According to rev-vdW-DF2, solid Ga2(C7H10F6NO2)2(Me)4 (C7H10F6NO2 has SMILES COCCNCC([O-])(C(F)(F)F)C(F)(F)F) (molecular crystal, space group P21/c, 2 formula units per primitive cell, hypothetical packing copied from the In analogue) (remark: this method missed its lab check on differences between like compounds; melting and decomposition are ignored; this method overstates metal-organics' vapor pressures, on average over tenfold; the molecule's bonds changed as the crystal relaxed, so its structure may be wrong; the molecule's bonding changes as it leaves the crystal; this functional's sublimation energies depend on the pseudopotentials) has a log10 of the vapor pressure in Pa at 25 °C of -0.8, a log10 of the vapor pressure in Pa at 75 °C of 1.8, a log10 of the vapor pressure in Pa at 125 °C of 3.8 and a sublimation temperature at 1 Torr vapor pressure of 355 K.
At the rev-vdW-DF2 level, solid Cr(C11H10)(CO)3 (C11H10 has SMILES C1=CC2CC1c1ccccc12) (molecular crystal, space group Pna21, 4 formula units per primitive cell) (remark: this method missed its lab check on differences between like compounds; melting and decomposition are ignored; this method overstates metal-organics' vapor pressures, on average over tenfold; this functional's sublimation energies depend on the pseudopotentials) shows a log10 of the vapor pressure in Pa at 25 °C of -2.9, a log10 of the vapor pressure in Pa at 75 °C of -0.2, a log10 of the vapor pressure in Pa at 125 °C of 1.9, a log10 of the vapor pressure in Pa at 175 °C of 3.5 and a sublimation temperature at 1 Torr vapor pressure of 405 K.
According to PBE0-D4//rev-vdW-DF2, solid Mg(C8H20N2)(hfac)2 (C8H20N2 has SMILES CCN(CC)CCN(C)C) (molecular crystal, space group P21/c, 4 formula units per primitive cell, an ordered model of a disordered crystal) (remark: the same calculation in rev-vdW-DF2 missed its lab check on differences between like compounds; melting and decomposition are ignored; this method overstates metal-organics' vapor pressures, on average over tenfold) has a log10 of the vapor pressure in Pa at 25 °C of 2.0, a log10 of the vapor pressure in Pa at 50 °C of 3.3, a log10 of the vapor pressure in Pa at 100 °C of 5.3, a log10 of the vapor pressure in Pa at 150 °C of 6.8 and a sublimation temperature at 1 Torr vapor pressure of 300 K.
At the rev-vdW-DF2 level, solid Ag(C10H10F7O2)(PEt3) (C10H10F7O2 has SMILES CC(C)(C)C(=O)C=C([O-])C(F)(F)C(F)(F)C(F)(F)F) (molecular crystal, space group Pbcn, 8 formula units per primitive cell) (remark: this method missed its lab check on differences between like compounds; melting and decomposition are ignored; this method overstates metal-organics' vapor pressures, on average over tenfold; a very soft mode may overstate the entropy and pressure; this functional's sublimation energies depend on the pseudopotentials) shows a log10 of the vapor pressure in Pa at 100 °C of 0.0.
According to r2SCAN-D4//rev-vdW-DF2, solid Mn(C3HF4)(CO)5 (C3HF4 has SMILES FC(F)=[C-]C(F)F) (molecular crystal, space group P21/c, 4 formula units per primitive cell) (remark: the same calculation in rev-vdW-DF2 missed its lab check on differences between like compounds; melting and decomposition are ignored; this method overstates metal-organics' vapor pressures, on average over tenfold) has a log10 of the vapor pressure in Pa at -50 °C of -1.6, a log10 of the vapor pressure in Pa at 0 °C of 1.9, a log10 of the vapor pressure in Pa at 25 °C of 3.2, a log10 of the vapor pressure in Pa at 50 °C of 4.3 and a sublimation temperature at 1 Torr vapor pressure of 277 K.
According to rev-vdW-DF2, solid Sn(C6H11S)4 (C6H11S has SMILES [S-]C1CCCCC1) (molecular crystal, space group P42/n, 2 formula units per primitive cell) (remark: this method missed its lab check on differences between like compounds; melting and decomposition are ignored; this method overstates metal-organics' vapor pressures, on average over tenfold; a very soft mode may overstate the entropy and pressure; this functional's sublimation energies depend on the pseudopotentials) has a log10 of the vapor pressure in Pa at 175 °C of 0.1 and a log10 of the vapor pressure in Pa at 225 °C of 2.2.
According to r2SCAN-D4//rev-vdW-DF2, solid-phase SbBr3 (molecular crystal, space group Pnma, 4 formula units per primitive cell) (remark: the same calculation in rev-vdW-DF2 missed its lab check on differences between like compounds; melting and decomposition are ignored; the crystal's vibrations may need more k-points) has a log10 of the vapor pressure in Pa at 25 °C of 2.4, a log10 of the vapor pressure in Pa at 50 °C of 3.3, a log10 of the vapor pressure in Pa at 100 °C of 4.7, a log10 of the vapor pressure in Pa at 150 °C of 5.8 and a sublimation temperature at 1 Torr vapor pressure of 293 K.
According to rev-vdW-DF2, solid Cu(C5H2F7N2)2 (C5H2F7N2 has SMILES N=C(C(F)=C([NH-])C(F)(F)F)C(F)(F)F) (molecular crystal, space group P42/n, 4 formula units per primitive cell) (remark: this method missed its lab check on differences between like compounds; melting and decomposition are ignored; this method overstates metal-organics' vapor pressures, on average over tenfold; this functional's sublimation energies depend on the pseudopotentials) has a log10 of the vapor pressure in Pa at 25 °C of -2.3, a log10 of the vapor pressure in Pa at 75 °C of 0.4, a log10 of the vapor pressure in Pa at 125 °C of 2.4, a log10 of the vapor pressure in Pa at 175 °C of 3.9 and a sublimation temperature at 1 Torr vapor pressure of 391 K.